First-principles data

* Zn2Ni11O13 in No. 71: PBE+U largest single-site spin moment (m_max) 1.770 Bohr magnetons